Computed values

formula & system & functional & remark & result \\
\hline
trivalent germanium center (three Ge-Ge back bonds) plus added fluorine near the (001) Ge/GeO$_2$ boundary & distance from interface 2 into the Ge: 1.5 Å & hybrid DFT (HSE06) & one site in one model & total spin magnetization in charge state 0 0.00 Bohr magnetons; shortest bond length of the F atom, to Ge, charge state 0 1.776 Å; partial charge of the fluorine atom from intrinsic atomic orbitals, charge state 0 -0.54 e \\
InGaZnO$_4$ (amorphous, low density, 4.75 g/cm³) & O atom (bonded to 2 Ga and 1 Zn; 3.04 Å from the defect) at interstitial H (charge -1; as a hydroxyl; nearest metals Zn at 2.6 Å, Zn at 2.7 Å, In at 3.0 Å, Ga at 3.5 Å and In at 3.8 Å) & DFT (r2SCAN) & such values missed their lab check; a learned potential made the glass; the structure isn't a minimum in HSE06; metals trap two of the electrons, and in HSE06 such forms are almost never as stable as charge +1; includes a lasting rearrangement of the glass & oxygen-17 quadrupolar coupling C_Q 5.41 MHz; η (EFG) 0.41 \\
reaction of Ta(NH$_2$)$_3$I$_2$ with NH$_3$ to form Ta(NH$_2$)$_4$I and HI in the gas phase & - & transition-state theory with Eckart tunneling on ωB97M-V//ωB97X-D3(BJ) & this method missed its lab check on rates & log10 of the ratio of reaction rate to collision rate at 100 °C in the high-pressure limit -9.0; log10 of the ratio of reaction rate to collision rate at 200 °C in the high-pressure limit -8.0; log10 of the ratio of reaction rate to collision rate at 300 °C in the high-pressure limit -7.4; log10 of the ratio of reaction rate to collision rate at 400 °C in the high-pressure limit -6.9 \\
MoH2Cp2 adsorbed on Mo(110) precovered with 6.8 O per nm² & cell cross-section 1.75 nm^2 & optB88-vdW//rev-vdW-DF2 & the same calculation in rev-vdW-DF2 missed its lab check on clean surfaces; an adsorbate's ring lies on the surface, and has nearly left its metal & adsorption energy, with more negative values meaning stronger binding -3.74 eV \\